compound	case	method	remark	result
the reaction CH3NCCH* + O* → CH2NCCH* + OH* on Ru(10-11)	-	optB88-vdW//rev-vdW-DF2	not checked against measurements	reaction energy (each species adsorbed separately) 0.60 eV
otherwise hydrogen-covered (0001) face of 4H-SiC with bilayer steps	reaction SiH3* + H* → SiH2* + H2(g) (elimination from an adsorbed fragment; the group's H leaves with the other site's H, and its Si atom bonds to that site) at an atom of a step's edge and the lower terrace's nearest (C-SiH3 and Si-H), lateral cell area of 2.62 nm²	ωB97M-V//r2SCAN+rVV10	not checked against measurements	reaction energy (to the separated products) 0.84 eV; reaction energy (to the adsorbed products, before desorption) 0.78 eV; desorption energy of the gaseous product 0.05 eV